DFT results

DFT-HSE06 run on monoclinic Ge2STe (Cm, #8) finished: calculated min. direct gap = 1.093 eV